DFT results

We ran r2SCAN with HSE06 band edges on the point defect Ba_K in B₂K₂O₆Zr (No. 166) (in the growth that favours it most) (remark: further charges may be stable) and found that its formation energy with Fermi level at valence band top (charge 0) is 0.90 eV.